{"compound": "CsBe2Cl5", "space_group": "C2", "method": "r2SCAN+rVV10", "Be quadrupolar coupling magnitude [MHz]": 0.357, "Be NQR frequency ν_NQR (highest line) [MHz]": 0.181}
{"compound": "C12H14Cl8N2Sb2", "space_group": "P-1", "method": "r2SCAN+rVV10", "Sb quadrupolar coupling magnitude [MHz]": 187, "Sb NQR frequency ν_NQR (highest line) [MHz]": 55.8}
{"compound": "Ti4BN2", "space_group": "Cmcm", "method": "r2SCAN", "N quadrupolar coupling magnitude [MHz]": 0.451, "N NQR frequency ν_NQR (highest line) [MHz]": 0.363}
{"compound": "NiSc2B4O10", "space_group": "P21/c, monoclinic", "method": "r2SCAN+U", "Sc quadrupolar coupling magnitude [MHz]": 18.5, "Sc NQR frequency ν_NQR (highest line) [MHz]": 3.84}
{"compound": "ZrTi2AuO", "space_group": "P4/mmm, tetragonal", "method": "r2SCAN", "Ti quadrupolar coupling magnitude [MHz]": 8.15, "Ti NQR frequency ν_NQR (highest line) [MHz]": 1.69, "principal EFG component Vzz at the O site [×10²¹ V/m²]": 0.42, "oxygen electric field gradient (EFG) asymmetry parameter": 0.63, "O quadrupolar coupling magnitude [MHz]": 0.260, "O NQR frequency ν_NQR (highest line) [MHz]": 0.073}
{"compound": "Sc2Cu2Zn15", "space_group": "R-3m", "method": "r2SCAN", "Cu quadrupolar coupling magnitude [MHz]": 8.05, "Cu NQR frequency ν_NQR (highest line) [MHz]": 4.02}
{"compound": "Cu2HgGeSe2S2", "space_group": "C2, monoclinic", "method": "r2SCAN", "S quadrupolar coupling magnitude [MHz]": 18.5, "S NQR frequency ν_NQR (highest line) [MHz]": 9.60}
{"compound": "KAc2AlO5", "space_group": "I4/mcm, tetragonal", "method": "r2SCAN", "Al quadrupolar coupling magnitude [MHz]": 7.61, "Al NQR frequency ν_NQR (highest line) [MHz]": 2.28, "principal EFG component Vzz at the Ac site [×10²¹ V/m²]": 25.1, "actinium electric field gradient (EFG) asymmetry parameter": 0.28}